With r²SCAN+rVV10, we obtain for Ga2Sn2O3 (P1, #1) a density of 6.61 g/cm³, an energy above competing phases of 58 meV/atom, a cohesive energy of 4.55 eV/atom and a states at Fermi level of 0.13 per eV per atom.
With DFT (r2SCAN), we obtain for La5Ni2As (C2/m, #12) (spin polarisation off) a density of 6.34 g/cm³, a cohesive energy of 4.57 eV/atom and a states at Fermi level of 0.838 per eV per atom.
Calculations on La3MoO6 (C2, #5) with DFT (r2SCAN) yield a density of 6.06 g/cm³, an energy above competing phases of 78 meV/atom and a cohesive energy of 6.66 eV/atom.
With r²SCAN+rVV10, we obtain for Hg3BeS4 (Pmn2_1, #31) a density of 6.95 g/cm³, an energy above competing phases of 49 meV/atom and a cohesive energy of 2.74 eV/atom.
In experiments on NaNbO3 (orthorhombic, Pbcm), the density is 4.55 g/cm³. With DFT (r2SCAN), we obtain for NaNbO3 (R3c) a density of 4.55 g/cm³, an energy above competing phases of -51 meV/atom and a cohesive energy of 5.95 eV/atom.
Calculations on Ba2SnMo2N4 (Pmc2_1, #26) with DFT (r2SCAN) yield a density of 6.02 g/cm³, an energy above competing phases of 135 meV/atom, a cohesive energy of 4.89 eV/atom and a states at Fermi level of 0.51 per eV per atom.
With r²SCAN+rVV10, we obtain for Si2CO2 (Pnma, #62) a density of 2.96 g/cm³, an energy above competing phases of 76 meV/atom and a cohesive energy of 6.49 eV/atom.
Experiment gives GeSe (Pnma) a cohesive energy of 642 kJ/mol (heats of formation). Experiment gives GeSe (orthorhombic, Pnma) a density of 5.6 g/cm³ (298 K). Calculations on germanium selenide (P2_13, #198) with DFT (r2SCAN) yield a density of 5.01 g/cm³ and a cohesive energy of 3.37 eV/atom.